First-principles data

Calculations on monoclinic Ag4Na3F8 in C2/m with DFT-r2SCAN yield an E_form of -1.9 eV per atom.